Calculated properties

crystal, symmetry, case, functional, result
IrCuY₂, P4/mmm, -, PET-OMAD-S (machine-learned potential), bulk modulus B 103 GPa
Al₃ZnRu₂, Cmmm, on the lattice of Ru2AuAl3, r2SCAN, mean density of states in a window of roughly ±0.2 eV centred on E_F 0.351 states/eV per atom; Drude plasma energy ħω_p averaged over directions 4.529 eV; directionally averaged resistivity–mean free path product 14.46 10⁻¹⁶ Ω m²
HfRuRh2B, P4/mmm, -, MACE-MPA-0 (machine-learned potential), ΔH_f -0.7 eV/atom
AlSc₆N₇, Immm, -, MVS, calculated E_g^dir 0.907 eV